DFT results

According to G₀W₀@r2SCAN, before the exciton, AsCsF4O (space group P21/c) has a one-shot GW bandgap before subtracting the exciton binding energy of 8.62 eV.
At the r²SCAN level, In2GeSe (space group I-42d) shows a LTC in the direction of easiest heat flow at 300 K from the phonon Boltzmann equation at the r2SCAN level of 6.20 W/(m·K).
At the r2SCAN+rVV10 level, AlBiCdTe (space group R3m) shows a κL along a at 300 K (BTE, r2SCAN) of 6.50 W/(m·K), a lattice thermal conductivity along the b axis at 300 K (BTE, r2SCAN) of 6.50 W/(m·K), a c-axis phonon thermal conductivity κph at T = 300 K (Boltzmann transport equation, r²SCAN meta-GGA) of 5.76 W/(m·K), a phonon MFP at 50% of cumulative κL at 300 K from the Boltzmann transport equation with r2SCAN of 89.5 nm, a r2SCAN-BTE orientationally averaged lattice thermal conductivity at 300 K in the isotopically pure limit of 6.33 W/(m·K) and a four-phonon contribution to the total scattering rate of heat-carrying phonons at 300 K (BTE, r2SCAN) of 27.0 %.
According to r²SCAN, Hf3ScZr2 (space group P-62m) has a G of 55 GPa and a Young's modulus of elasticity of 139 GPa.
According to r2SCANh, K3O4Sb (space group P2/c) has a magnetic moment of 0.00 μ_B/atom.
At the r2SCAN+rVV10 level, Ca2BiO4 (space group Pbam) shows a bulk modulus B of 115 GPa.
At the r2SCAN+rVV10 level, rhombohedral BiAlO3 (space group R3c) shows a magnetic moment of 0.00 μ_B/atom.
At the an independent-particle absorption spectrum (r2SCAN, shifted to r2SCAN+rVV10's gap) level, AlCDyO (space group P63mc) (gap: own, wavelength: 589, thickness: 500) (remark: 4f levels left out) shows a computed absorption onset offset E_onset − Eg of 0.83 eV, an optical constant n at 589 nm of 2.97 and a Δn at 589 nm of 0.386.
According to Boltzmann equation in r2SCAN+U, olivine FeMnO4Si (remark: without scattering by spins) has a lattice thermal conductivity anisotropy κ_max/κ_min at 300 K (r2SCAN+U, BTE) of 2.04, a κ_lat along the lowest-conductivity axis (T = 300 K, BTE, r²SCAN+U) of 2.31 W/(m·K) and a mean phonon thermal conductivity κph at 300 K calculated using r2SCAN with a Hubbard U correction of 3.81 W/(m·K).
According to r²SCAN, the (101) surface of Al8LuMn4 (space group I4/mmm) has a surface energy per unit area of 1.69 J/m^2.
According to r2SCAN+U+rVV10, In2V2O7 (space group C2/m) has a G of 48 GPa and a Young's modulus of elasticity of 130 GPa.
At the r2SCAN+rVV10 level, CaY3 (space group P-6m2) shows a bulk modulus B of 34 GPa.